Compound; Functional; Remark; Formation energy E_f of the neutral defect in the W-rich limit, relative to alpha-S [eV]; Formation energy E_f of the neutral defect in the Se-rich limit, relative to alpha-S [eV]
S on Se's site in free-standing monolayer 2H-WSe2; HSE06; "a lower bound, as the guest's own compounds aren't counted; not checked against measurements"; -1.37; -0.39